Calculated properties

GAM gives LiScTe$_{2}$ (No. 164) an elastic modulus C$_{13}$ of 11.91 GPa, an elastic modulus C$_{33}$ of 51.91 GPa, an elastic modulus C$_{44}$ of 16.79 GPa, a Poisson's ratio (Hill) of 0.219, a polycrystalline P-wave velocity of 3.489 km s⁻¹ and a polycrystalline shear wave velocity of 2.093 km s⁻¹.
PBEsol gives Ta4AuIn3 (P4/mmm) a heat of formation of 0.1 eV per atom.
LDA gives Sc3AlSi2 (Immm) a bulk modulus of 102 GPa.
r²SCAN gives SrBiPO$_{6}$ (No. 149) a volume of 13 Å^3/atom.